Ta adatom on bcc Mo(100), one per surface cell (159 Å² surface cell) was studied in r2SCAN (remark: the bare face reconstructs in this cell), where its mean Mo-Ta bond length between added atoms and the substrate equals 2.66 Å.